Calculated properties

r²SCAN-D4//ωB97X-D3(BJ) predicts that SiF4 + (CH3)2NNH2 → SiF3NHN(CH3)2 + HF (gas-phase protonolysis) (remark: the same calculation in ωB97M-V missed its lab check on activation energies) has an enthalpy of the singlet transition state relative to the separated reactants at 298 K of 91.1 kJ mol⁻¹.
HSE06 hybrid DFT predicts that interstitial Ar in zinc-blende ZnSe [F-43m] (remark: the carriers may be the host's own; a lower state may be missing; this method missed its lab check) has a max. stable charge state q of 2 e and a lowest stable charge state q of 0.00 e.
r2SCAN meta-GGA gives the 84 O atoms in In-Ga-Zn oxide (amorphous, 1:1:4 metal atomic ratio) (quenched structure 5, no defects) (remark: such values missed their lab check; a learned potential made the glass) an average absolute nuclear quadrupole coupling constant C_Q of ¹⁷O across all sites of 3.19 MHz, a mean absolute ¹⁷O C_Q of the 27 OM3 sites (M = metal) of 4.49 MHz and a mean absolute ¹⁷O C_Q of the 57 OM4 sites (M = metal) of 2.57 MHz.
ωB97M-V/SMD//B3LYP-D4 gives the first transition state in the aqueous cleavage of the Si-H bond of Si(OH)3-H by HF with H3O⁺ (3 further explicit waters, etchant at 1 mol/L, its parts already together, associative path; at this point: Si-F forms and H transfer) a Wiberg bond index (WBI) for the Si-H bond to the departing group of 0.84, an intrinsic atomic orbital (IAO) charge on the Si center of 1.67 e, an IAO partial charge of the leaving hydrogen atom of -0.21 e and a Wiberg bond index of the forming Si–F bond of 0.21.
r²SCAN molecular dynamics gives the recoil ejection of HfCl from the surface of hydroxylated monoclinic HfO2(001), with 7.6 bridging OH per nm², then modified (OH replaced by Cl: 1.9 per nm²) (HfCl recoiling as a unit along the outward normal, bound to the surface by 5 Hf–O bonds, its Hf initially 2.25 Å below the uppermost atom, 1.06 nm² supercell at 0 K) (remark: not checked against measurements; may be off, as the trajectory didn't conserve energy well) an estimated asymptotic outward kinetic energy of HfClO(OH) for an initial recoil energy of 20.37 eV of 2.52 eV.
RPBE//r²SCAN+rVV10 predicts that the reaction HF(g) → F(surface) + 1/2 H2(g) on initially bare Ir(100), after adsorbing 0.9 F per nm² (1.18 nm² cell) (remark: r2SCAN+rVV10 missed its lab check) has a ΔE$_{r}$ averaged over coverage from 0 to this value of 0.35 eV.
RPBE gives Mo_Al at the Al$_{3}$Sc(111)//Ru(0001) CSL interface (one solute per 0.87 nm² of interface, lattice-matched at 3:13 surface cells with a 16.1° twist, mismatch strain of 2.7% and 2.7% taken up by Ru) (remark: the same calculation in r2SCAN missed its lab check; an idealized interface, with no sites tried inside the Ru; the conductor would break within itself first) a Rice-Wang change in cleavage work per impurity atom (negative when embrittling), impurity left on the Al$_{3}$Sc side of the cleaved interface of 0.32 eV.
r2SCAN meta-GGA predicts that Ga migration by the interstitial mechanism in cubic Sc2O3 [Ia-3] (path: the lowest for long-range travel, charge +3) (remark: not checked against measurements) has a lowest eigenvalue of the saddle-point elastic dipole tensor relative to the orientation-averaged ground state (positive for lattice expansion) of -1.2 eV, a middle eigenvalue of ΔP = P$_{saddle}$ − ⟨P$_{ground}$ state⟩, with ⟨ ⟩ the average over orientations (positive for lattice expansion) of 10.0 eV and a largest principal value of the saddle-point elastic dipole tensor relative to the orientationally averaged ground-state dipole tensor (positive for lattice expansion) of 13.2 eV.
r²SCAN+rVV10//rev-vdW-DF2 gives the reaction HI* → H* + I* on Rh(111) precovered with 1.3 hfac per nm² (1.57 nm² cell, hfac: hexafluoroacetylacetonate) (remark: the same calculation in rev-vdW-DF2 missed its lab check on clean surfaces' barriers; the saddle is mainly another motion than the bond's breaking; the slab's lower magnetic state isn't used) an activation energy from the adsorbed reactant of 0.03 eV and a reverse activation barrier from the separately adsorbed products of 2.08 eV.
DD-PBE0 on r²SCAN geometries gives interstitial Ir in amorphous GeO$_{2}$ (E$_{F}$ = (E$_{VBM}$ + E$_{CBM}$)/2) (remark: not checked against measurements; a learned potential made the glass) a q of the most stable charge state of 1 e.
r2SCAN meta-GGA predicts that O-site N ($\mathrm{N_{O}}$) in magnesium monoxide (net spin moment: 0 μB for charge +3, 1 μB for charge +2) (remark: it has rearranged away from the named sites; the spin is unsure; one charge is never the lowest (negative U); one vibration describes it poorly; one charge would lose its carrier to a band; such values missed their lab check) has an effective vibrational energy ħΩ of the charge +3 state along the +3/+2 configuration coordinate of 64 meV, a HR factor, q = +2, starting at the q = +3 geometry of 100 and an effective vibrational energy ħΩ of the charge +2 state along the +3/+2 configuration coordinate of 41 meV.
RPBE on r²SCAN geometries predicts that Cu diffusion by exchange with a vacancy in niobium disilicide [P6$_{2}$22, hexagonal] (substitutional on the Nb site, paired with a Nb vacancy, chemical potentials limited by the elemental phases or spontaneous vacancy formation, competing compounds neglected) (remark: the same calculation in r2SCAN missed its lab check; an upper bound; diffusion in real samples may be far faster) has a diffusion activation energy at the equilibrium vacancy concentration under Nb-rich conditions of 7.77 eV and a diffusion activation energy at the equilibrium vacancy concentration under Si-rich conditions of 6.19 eV.
PBEsol on HSE06 geometries gives the complex formed by H at an interstitial site and Zr-site Y ($\mathrm{H_{i}}$–$\mathrm{Y_{Zr}}$) in monoclinic zirconium(IV) oxide [P2$_{1}$/c, monoclinic] (charge +1, spin 1/2, about C1 symmetry, nucleus: Zr with 7 O at 2.08 to 2.19 Å, 2.08 Å from the atom with the most spin) (remark: a lower, rearranged state exists; the isotropic part lacks core polarization) a Zr-91 spin-dipolar hyperfine constant A$_{dip}$ (A∥ = A$_{iso}$ + 2A_dip) of -0.54 MHz.
r²SCAN+rVV10//rev-vdW-DF2 predicts that Ti(N(CH3)2)2Cl2 adsorbed on Si-terminated C54-TiSi2(111) precovered with 3.7 N(CH3)2 per nm² (1.36 nm² of surface per periodic cell) (remark: the same calculation in rev-vdW-DF2 missed its lab check on clean surfaces) has an E$_{ads}$ (negative if bound) of -0.53 eV.
HSE06 on r²SCAN geometries predicts that the O atom (of those within 4 Å) whose 1s level changes most at an O vacancy holding one H (charge +1) in indium gallium oxide (amorphous, 3 In per 1 Ga) (remark: such values missed their lab check; a learned potential made the glass; some sites aren't minima in HSE06; some sites include a lasting rearrangement of the glass) has an unsigned ¹⁷O QCC (C_Q), avg. of 24 sites of 3.52 MHz, a minimum magnitude of the ¹⁷O quadrupolar coupling constant C_Q over 24 sites of 0.98 MHz, a ¹⁷O C_Q magnitude (max of 24 sites) of 7.08 MHz, a 1σ variation over 24 sites in the unsigned ¹⁷O NMR quadrupolar coupling C_Q of 1.69 MHz, a mean abs(C_Q) of ¹⁷O bonded to 2 In and 1 Ga (4 sites) of 4.95 MHz and a ¹⁷O NQCC magnitude abs(C_Q), averaged over the 4 sites where it is bonded to 3 In of 5.40 MHz.
ωB97X-D3(BJ) predicts that the post-abstraction complex for Ga(C$_{2}$H$_{5}$)$_{3}$ + O → Ga(CH$_{3}$CH)(C$_{2}$H$_{5}$)$_{2}$ + OH (gas phase) (triplet spin state) has a S − S(separated reactants) at 298 K and 1 bar of -90.1 J/(mol K), a d(Ga–O) of the additional bond between the reactants of 1.82 Å, a Mayer bond order of the additional Ga–O bond between the two reactants of 1.08, a Hirshfeld partial charge summed over the first reactant's atoms of 0.42 e and an α minus β electron population on the first reactant's atoms of 1.96.
ωB97X-D3(BJ) gives the gas-phase ligand exchange Ir(cod)Cp + AlH3 → IrH(cod) + AlH2Cp (cod: 1,5-cyclooctadiene) a first reactant's reacting Ir–C bond length of 2.19 Å, a Mayer bond order of the reacting Ir-C bond in the first reactant of 1.99, a Hirshfeld stockholder charge of the first reactant's iridium atom of 0.19 e, a reacting Al-H bond distance in reactant 2 of 1.59 Å, a Mayer bond order of the second reactant's reacting aluminum–hydrogen bond of 0.95 and a Hirshfeld charge at the Al center of the second reactant of 0.49 e.
r²SCAN ΔSCF on r²SCAN+rVV10 geometries gives a Ti atom (in Br2HOTi; bonded to O and 2 Br, and to 2 O of the surface) of the adsorbed product of the step O-TiBr3* + H2O → O-TiBr2(OH)* + HBr (earlier: TiBr4 binds at O-H and loses Br as HBr) on OH-terminated anatase TiO$_{2}$(001) (4.7 terminal OH nm⁻²) (areal coverage of 0.78 per square nanometer) (remark: its lab check passed, but had no case like this; the real surface's full reconstruction is left out; its calibration, in a metal, may not carry over; the product may have lower forms; less sure for a transition metal in a compound) a Ti 2p3/2 BE (vs. E$_{vac}$ of the adsorbate-free surface, one-point calibration to experiment) of 462.88 eV.
optB88-vdW//rev-vdW-DF2 gives the reaction Hf(CH3)2Cp2* → Hf(cyclo[CCHCHCHCH])(CH3)2(Cp)* + H* on Si-terminated HfSi(210) (axes b < c < a) (remark: this method puts whole depositions too far uphill; an adsorbate's ring lies on the surface, and has nearly left its metal) a reaction energy with each species adsorbed separately of -0.30 eV.
HSE06 on r²SCAN geometries gives a Ga atom (neighbours O at 1.84, 1.86 and 1.89 Å; H at 1.53 Å; nearest metal Zn at 2.85 Å; 1.53 Å from the defect) at an O vacancy with one H 3.9 Å away (charge -1; as H on metal; the missing O was bonded to 2 In and 1 Ga; the metals nearest to the vacant site are In at 1.6 Å, In at 2.0 Å, In at 2.9 Å, In at 3.5 Å and Ga at 3.5 Å) in low-density a-InGaZnO$_{4}$ (ρ = 5.24 g/cm³) (remark: such values missed their lab check; a learned potential made the glass; metals trap two of the electrons, and in HSE06 such forms are almost never as stable as charge +1) a ⁷¹Ga QCC (C_Q) of -27.5 MHz and an electric field gradient asymmetry parameter of 0.10.
r²SCAN ΔSCF on r²SCAN+rVV10 geometries predicts that a Cl atom (in Cl3Ga; bonded to Ga, and to Si of the surface) of reacted GaCl3 (inserted into a surface Ge-Si bond) on Si$_{0.5}$Ge$_{0.5}$(100)-(2×1) with the dangling bond of every dimer atom saturated by one H (areal coverage of 0.82 per square nanometer) (remark: its lab check passed, but had no case like this; one random arrangement of the alloy; other products may be lower) has a Cl 2p3/2 BE (vs. E$_{vac}$ of the adsorbate-free surface, one-point calibration to experiment) of 204.43 eV.
HISS predicts that C on O's site next to a vacancy of O in α-Al2O3 [R-3c] (net spin 0 μB at charge 0 and 1 μB at charge -1) has a configuration-coordinate difference ΔQ between the q = 0 and q = -1 equilibrium geometries of 2.05 amu^½ Å and a max. atomic displacement, 0/-1 of 0.21 Å.
transition-state theory on r²SCAN+rVV10 gives the reaction O-Si(NCO)3* + H2O → O-Si(NCO)2(OH)* + HNCO (co-reactant's ligand exchange; following O-H* + Si(NCO)4 → O-Si(NCO)3* + HNCO; the grafted Si is bonded to one O of the surface) on OH-functionalized amorphous SiO$_{2}$ (4.1 groups/nm²) (calculated in a cell of 1.45 square nanometers) (remark: this method missed its lab check on barriers; a higher saddle may lie on the way; one patch of a glass that a learned potential made) a log_10 r for barrier crossing from the gas phase (r in s⁻¹ per unoccupied site, p = 1 Torr, T = 100 °C) of -0.8, a log_10 r for barrier crossing from the gas phase (r in s⁻¹ per unoccupied site, p = 1 Torr, T = 200 °C) of -0.5, a log_10 r for barrier crossing from the gas phase (r in s⁻¹ per unoccupied site, p = 1 Torr, T = 300 °C) of -0.3, a log_10 r for barrier crossing from the gas phase (r in s⁻¹ per unoccupied site, p = 1 Torr, T = 400 °C) of -0.1, a decadic logarithm of the unimolecular rate constant (s⁻¹) for reaction of the adsorbed complex at 100 °C of 2.3 and a decadic logarithm of the unimolecular rate constant (s⁻¹) for reaction of the adsorbed complex at 200 °C of 4.0.
r²SCAN+rVV10 gives a polar o-phase (Pca21) Hf$_{0.5}$Zr$_{0.5}$O$_{2}$ (100) film with 6 layers of metal ions and vacuum on both sides (polar axis ∥ c, Hf–Zr alternating planes, 1×2 cell, bare, 2 In on Hf and 1 V_O per 51 Å² cell, dopants at the outermost cation layer of the lower-vacuum-level face (as found before doping)) (remark: not checked against measurements; the doped film is only metastable) an avg. effective CN of In of 4.25, an average In–ligand distance in the first coordination shell of 2.064 Å, an average Bader effective charge of In of 1.88 e, a minimum In–In separation of 3.62 Å, a minimum distance between In and the oxygen vacancy of 2.45 Å and a mean per-bond change in bond vector at large distances from the dopants of 0.01 Å.